* Al<sub>2</sub>GaP<sub>2</sub>As (P3m1), Ga<sub>As</sub><sup>×</sup> defect, 24-atom host supercell: GGA-PBEsol average outward displacement of the defect's nearest neighbors 0.029 Å, maximum atomic displacement in the host lattice 0.122 Å
* trigonal Cd3SSeTe (P3m1, no. 156), neutral Te(S), 24-atom cell: GGA-PBE average outward displacement of the defect's nearest neighbors 0.197 Å, maximum atomic displacement in the host lattice 0.305 Å
* Zn<sub>3</sub>Hg<sub>2</sub>S<sub>2</sub>Te<sub>3</sub> (Cm), V<sub>S</sub><sup>×</sup> defect (next to 1 Hg and 3 Zn), 30-atom host supercell: GGA-PBEsol average outward displacement of the defect's nearest neighbors 0.225 Å, maximum atomic displacement in the host lattice 1.416 Å
* Al<sub>2</sub>NiRu (P4/mmm), V<sub>Ru</sub><sup>×</sup> defect, 32-atom host supercell: GGA-PBE average outward displacement of the defect's nearest neighbors -0.022 Å, maximum atomic displacement in the host lattice 0.048 Å
* Sn<sub>3</sub>Ge<sub>3</sub>N<sub>8</sub> (R3), Ge<sub>Sn</sub><sup>×</sup> defect, 28-atom host supercell: GGA-PBE average outward displacement of the defect's nearest neighbors -0.167 Å, maximum atomic displacement in the host lattice 0.193 Å
* Ga<sub>7</sub>As<sub>3</sub>Sb<sub>4</sub> (P1), V<sub>Ga</sub><sup>×</sup> defect (site 4 of 7), 28-atom host supercell: r²SCAN average outward displacement of the defect's nearest neighbors -0.274 Å, maximum atomic displacement in the host lattice 0.310 Å
* TiSc<sub>3</sub>N<sub>4</sub> (Pm-3m), V<sub>N</sub><sup>×</sup> defect (next to 6 Sc), 32-atom host supercell: GGA-PBE average outward displacement of the defect's nearest neighbors 0.064 Å, maximum atomic displacement in the host lattice 0.064 Å
* tetragonal perovskite TiBaO<sub>3</sub>, V<sub>Ti</sub><sup>×</sup> defect, 30-atom host supercell: GGA-PBEsol average outward displacement of the defect's nearest neighbors 0.186 Å, maximum atomic displacement in the host lattice 0.262 Å
* Ga<sub>2</sub>Li<sub>2</sub>SiGe (P-4m2), V<sub>Si</sub><sup>×</sup> defect, 24-atom host supercell: r²SCAN average outward displacement of the defect's nearest neighbors 0.122 Å, maximum atomic displacement in the host lattice 2.116 Å
* Zn<sub>7</sub>HgS<sub>6</sub>Te<sub>2</sub> (P3m1), V<sub>Zn</sub><sup>×</sup> defect (site 1 of 7), 48-atom host supercell: GGA-PBEsol average outward displacement of the defect's nearest neighbors -0.056 Å, maximum atomic displacement in the host lattice 0.259 Å
* C15 W<sub>2</sub>Hf (Fd-3m), V<sub>W</sub><sup>×</sup> defect, 24-atom host supercell: GGA-PBEsol average outward displacement of the defect's nearest neighbors -0.093 Å, maximum atomic displacement in the host lattice 0.096 Å
* AlGaO<sub>3</sub> (P1), V<sub>O</sub><sup>×</sup> defect (site 6 of 6), 30-atom host supercell: GGA-PBEsol average outward displacement of the defect's nearest neighbors -0.058 Å, maximum atomic displacement in the host lattice 0.422 Å